crystal & symmetry & case & theory & work function Φ [eV] \\
\hline
SrLa₅In₆ & Immm, orthorhombic & (123) surface plane & r2SCAN meta-GGA & 3.3 \\